Computed values

DFT-r2SCAN run on AlGaHf2 (space group P21/m) finished: ε″ (interband, 0.5 eV) = 30, ε″ (interband, 0.75 eV) = 21, ε″ (interband, 1 eV) = 18, ε″ (interband, 1.25 eV) = 16, ε″ (interband, 1.5 eV) = 15, ε″ (interband, 2 eV) = 15